Q: What does DFT (LDA) give for C₂InV(112̄0) in R3m (5.1 Å film)?
A: The work function is 4.38 eV.

Task: estimate the DFT-PBEsol result for the (111) surface of Cr in Im-3m (8.9 Å film).
Answer: work function 4.25 eV
Experimentally, Cr (Im-3m) has a work function of 4.6 eV (average value).

Task: estimate the DFT-PBEsol result for the (10-10) surface of Ti3CN2 in P-3m1 (10.4 Å film).
Answer: work function 3.86 eV

Q: What does DFT-PBE give for SbSn(100) in I4̄m2 (8.9 Å film)?
A: The work function is 4.41 eV.